DFT results

## GeTe2 (space group #164), wavelength: 1240, thickness: 10
r2SCAN meta-GGA results
smallest principal plasma frequency ħω_p: 7.85 eV
ratio of the second-largest to the largest principal plasma energy: 0.87
reflectance R at λ = 1240 nm: 86 %
plasmonic figure of merit −ε′/ε″ at 1240 nm: 1.08
lightness index L*: 90
CIE a*: 7

## Mg4ZrN3 (space group #166)
r2SCAN meta-GGA results
smallest principal plasma frequency ħω_p: 1.66 eV
ratio of the second-largest to the largest principal plasma energy: 1
solar absorptance αs (flat surface): 54 %
daylight transmittance at a film thickness of 10 nm: 73 %
plasmonic figure of merit −ε′/ε″ at 633 nm: 0.00
reflectance R at λ = 633 nm: 41 %